DFT results

| compound | space group | case | functional | remark | result |
|---|---|---|---|---|---|
| 4H-SiC | P63mc | Si on C's site next to Ti on Si's site, 4H polytype, charge +3, spin 1/2, on the quasi-cubic site of C and the quasi-cubic site of Si, about Cs symmetry, nucleus: Si with 3 C at 1.87 to 1.91 Å, 2.65 Å from the atom with the most spin, mean of 2 alike | DFT-HSE06 | the ground state is unsure; the isotropic part lacks core polarization | ²⁹Si isotropic hyperfine coupling constant -38.6 MHz; ²⁹Si anisotropic hyperfine parameter b (with A∥ = a + 2b) -13.5 MHz |
| dissociation of adsorbed Ni(CH₂CHCH₂) into adsorbed Ni(CH₂CHCH) and H on Ni(111) | - | - | rev-vdW-DF2 | - | length of the breaking C-H bond in the transition state 1.64 Å; abs(ν_imag) at the TS, rigid slab 868 cm^-1; net QTAIM charge on the adsorbate in the transition state -0.23 e; ZPE correction to the forward barrier -0.20 eV |
| Mo(C₆H₆)₂ on the Si-terminated (112) surface of tetragonal MoSi₂ bearing 3.6 N(CH₃)₂ species per nm² | - | in-plane cell area 1.65 nm² | rev-vdW-DF2 | - | Bader charge on the adsorbate (net) 0.16 e; Δφ on adsorption -0.41 eV; maximum harmonic vibrational wavenumber of the adsorbate 3096 cm^-1 |
| amorphous oxide with a metal composition of In:Ga:Zn = 2:1:3 | - | O atom (bonded to 2 In and 1 Zn; 3.30 Å from the defect) at an O vacancy (charge +2; the missing O was bonded to 2 In and 2 Zn; nearest metals In at 2.4 Å, In at 2.4 Å, Zn at 2.6 Å, Zn at 3.4 Å and Zn at 3.5 Å) | DFT-r2SCAN | such values missed their lab check; a learned potential made the glass | ¹⁷O quadrupole coupling constant (C_Q) 5.30 MHz; quadrupolar asymmetry 0.54 |
| a-SiO₂ surface at a coverage of 4.1 OH/nm² | - | band of the Si-O stretch of OH bonded to Si (mixed with the antisymmetric Si-O stretch of OH bonded to Si; bend of OH bonded to Si; the higher in wavenumber of 2 such; one mode per cell), in-plane cell area of 1.5 nm² | DFT-PBEsol | such values missed their lab check in r2SCAN+rVV10; one small patch, and a learned potential made the glass | harmonic frequency 1059 cm^-1 |
| clean AlN(101̄0) | - | F atom (bonded to C, and to Al of the surface) of intact adsorbed hexafluorobutadiene, surface coverage 1.08 nm⁻² | r²SCAN ΔSCF on r²SCAN+rVV10 geometries | its lab check passed, but had no case like this; at best metastable, as a reacted form is lower | F 1s BE (vs. E_vac of the adsorbate-free surface, one-point calibration to experiment) 692.94 eV |
| La₂O₃(0001) (hexagonal, hydroxylated, 10.0 OH/nm²) | - | Cl atom (bonded to Hf) of intact adsorbed HfCl4, surface coverage 0.83 nm⁻² | r²SCAN on r²SCAN+rVV10 geometries | one of several forms of this termination; the surface is metastable, as it has a lower form; a bond of the surface opens | Q_Bader of Cl (ground state) -0.70 e |
| amorphous oxide with a metal composition of In:Ga:Zn = 10:1:1 | - | Zn atom (bonded to 4 O; 2.75 Å from the defect) at interstitial H (charge -1; as H on metal; nearest metals In at 1.8 Å, Zn at 2.7 Å, In at 2.9 Å, In at 3.3 Å and Ga at 3.3 Å) | HSE06 on r²SCAN geometries | such values missed their lab check; a learned potential made the glass; the structure isn't a minimum in HSE06; usually not the lowest form at this charge | C_Q (e²qQ/h) of ⁶⁷Zn 30.2 MHz |